Computed values

scalar-relativistic r2SCAN predicts that the Rb + Au system (two neutral atoms in free space) (lowest of the calculated electronic states) has an energy of the next electron configuration found above the lowest at 0.9 Å separation of 0.95 eV.